We ran HSE06 on r2SCAN geometries on a Zn atom (bonded to 4 O; 3.91 Å from the defect) at an O vacancy holding one H (charge +1; as H on metal; the missing O was bonded to 1 In, 1 Ga and 1 Zn; nearest metals In at 1.9 Å, Ga at 2.3 Å, Zn at 2.4 Å, In at 2.8 Å and In at 3.4 Å) in InGaZnO4 in the amorphous phase (remark: such values missed their lab check; a learned potential made the glass) and found that its ⁶⁷Zn NQCC (C_Q) is -15.2 MHz.